Task: estimate the ωB97M-V/SMD//B3LYP-D4 with 12 explicit outer waters result for La(C6H5O7)(OH)(H2O)5⁻ (aq) (square antiprismatic, singlet, ligand bound by 2 carboxyl O, protonated at alcohol O; ligand, in any protonation state: citrate).
Answer: total intrinsic atomic orbital charge on the outer waters -0.23 e

Task: estimate the ωB97M-V/SMD//B3LYP-D4 with 12 explicit outer waters result for aqueous [Zr(C6H5O)(OH)(H2O)6]²⁺ (dodecahedral, singlet, ligand bound by 1 phenolic O; ligand, in any protonation state: phenolate).
Answer: total intrinsic atomic orbital charge on the outer waters 0.58 e

Task: estimate the ωB97M-V/SMD//B3LYP-D4 with 12 explicit outer waters result for aqueous-phase [Zr(C2O4)(OH)(H2O)4]+ (pentagonal bipyramidal, singlet, ligand bound by 2 carboxyl O; ligand, in any protonation state: oxalate).
Answer: total intrinsic atomic orbital charge on the outer waters 0.55 e

Task: estimate the ωB97M-V/SMD//B3LYP-D4 with 12 explicit outer waters result for the [YBr(H2O)7]²⁺ complex in water (square antiprism, S = 0) (remark: a species may have a lower form).
Answer: total intrinsic atomic orbital charge on the outer waters 0.69 e

Q: What does ωB97M-V/SMD//B3LYP-D4 with 12 explicit outer waters give for aqueous [Zr(C6H12NO3)(OH)(H2O)] (octahedral, singlet, ligand bound by 3 alcohol O and 1 amine N; ligand, in any protonation state: triethanolamine)?
A: The total intrinsic atomic orbital charge on the outer waters is -0.26 e.